According to TASK on r2SCAN geometries, As-site-doped InAs (F-43m) with 2.8×10²⁰ Sb atoms per cm³ (1.56% of that sublattice) (periodic array of neutral dopants, at the undoped r2SCAN+rVV10 lattice, no spin-orbit coupling) (remark: the same calculation in HSE06 missed its lab check) has a calculated E_g(doped) − E_g(undoped), taken between host-like band edges of 0.000 eV. According to r2SCAN meta-GGA, CdTe (F-43m) with Sb on 6.25% of the Te sites (9.0×10²⁰ cm⁻³) (periodic array of neutral dopants, at the undoped r2SCAN+rVV10 lattice, no spin-orbit coupling) (remark: the same calculation in HSE06 missed its lab check) has a calculated E_g(doped) − E_g(undoped), taken between host-like band edges of -0.110 eV.